First-principles data

Q: What does vdW-DF-cx give for a neutral oxygen vacancy (site 1 of 4) in ordered Cd0.5Zn0.5WO4 in P2 (24-atom supercell, referenced to the pure elements) (remark: doubtful: it includes the strain energy of another functional's geometry)?
A: The E_form is 4.29 eV.

Q: What does LDA give for a neutral silicon vacancy in willemite-II trisilicon tetranitride in I-43d (28-atom cell, Si-rich growth conditions) (remark: doubtful: it includes the strain energy of another functional's geometry)?
A: The E_form is 11.27 eV.

Task: estimate the r2SCAN result for a neutral hydrogen interstitial in argentic oxide in P42/mmc (32-atom cell, O-rich growth conditions).
Answer: E_form 2.04 eV

Q: What does r2SCAN give for a neutral silicon vacancy (site 2 of 5) in ordered Ge0.5Si2.5N4 in Pm (28-atom supercell, referenced to the pure elements)?
A: The E_form is 11.96 eV.

Q: What does MACE-MPA-0 (machine-learned potential) give for a neutral nitrogen vacancy in rock-salt titanium(III) nitride (32-atom cell, Ti-rich growth conditions)?
A: The E_form is -1.04 eV.

Task: estimate the optB86b-vdW result for a neutral lithium interstitial in SC16 gallium monoarsenide in Pa-3 (32-atom cell, As-rich growth conditions) (remark: doubtful: it includes the strain energy of another functional's geometry).
Answer: E_form 0.57 eV

Q: What does r²SCAN+rVV10 give for a neutral tin vacancy (site 1 of 2) in HfSn3O8 in C222 (36-atom supercell, referenced to the pure elements) (remark: doubtful: it includes the strain energy of another functional's geometry)?
A: The E_form is 13.21 eV.

Q: What does revPBE+D3(BJ) give for a neutral sulfur-on-lithium antisite defect in lithium aluminum disulfide in P3m1 (36-atom supercell, referenced to the pure elements) (remark: doubtful: it includes the strain energy of another functional's geometry)?
A: The E_form is 4.67 eV.

Q: What does PBE give for a neutral hydrogen interstitial in ordered In0.5GaAl0.5O3 in R3 (40-atom supercell, referenced to the pure elements)?
A: The E_form is 1.68 eV.

Task: estimate the r²SCAN+D3(BJ) result for a neutral tungsten vacancy in NbWS2Se2 in P-6m2 (24-atom supercell, referenced to the pure elements).
Answer: E_form 4.87 eV

Q: What does PBE give for a neutral oxygen vacancy in zincite (zinc monoxide) (36-atom cell, Zn-rich growth conditions)?
A: The E_form is 0.86 eV.

Task: estimate the PBEsol result for a neutral tin interstitial in ordered Si0.5Ge0.25Sn0.25 in Pmm2 (32-atom supercell, referenced to the pure elements).
Answer: E_form 3.07 eV